Calculated properties

Calculations on H2O adsorbed on a full inhibitor layer of butanoic acid (bound by nPrCOOH + NH2* → C4H7O2* + NH3; 4.3 per nm²) on amorphous Si3N4 with 4.3×10¹⁴ cm⁻² NH2 and 4.3×10¹⁴ cm⁻² NH (A = 1.16 nm² per cell) with HSE06-D3(BJ)//r2SCAN+rVV10 (remark: r2SCAN+rVV10 missed its lab check on layers' densities and losses; one patch of a glass that a learned potential made; the slab has a lower form) yield a ΔE_ads for the molecularly adsorbed state (negative = stable) of -0.65 eV. With ωB97M-V//r2SCAN+rVV10, we obtain for bis(ethylcyclopentadienyl)ruthenium adsorbed on bare amorphous HfO2 (1.19 nm² cell) (remark: not checked against measurements; crowded by its periodic images; one patch of a glass that a learned potential made) a ΔE_ads for the molecularly adsorbed state (negative = stable) of -1.56 eV. Calculations on dicarbonyl(cyclopentadienyl)(ethyl)ruthenium adsorbed on clean TiN(100) (A = 1.16 nm² per cell) with RPBE//r2SCAN+rVV10 (remark: not checked against measurements) yield a ΔE_ads for the molecularly adsorbed state (negative = stable) of 0.47 eV. With optB88-vdW//r2SCAN+rVV10, we obtain for MoO2Cl2 adsorbed on a full inhibitor layer of (dimethylamino)trimethylsilane (bound by SiMe3(NMe2) → SiC5H14N* + ½ H2; 1.9 per nm²), less one molecule per cell, on bare cubic TaN(100), distorted (A = 1.54 nm² per cell) (remark: not checked against measurements; a better pose may have been missed; its electronic state is in doubt; the ideal slab's distortion is peculiar to this cell) a ΔE_ads for the molecularly adsorbed state (negative = stable) of -5.05 eV.